HfTiNbN<sub>3</sub> (space group P3m1, no. 156), (11-20) surface, 9.3 Å thick film by HSE06 (remark: doubtful: it includes the strain energy of another functional's geometry) => surface formation energy 2.46 J/m²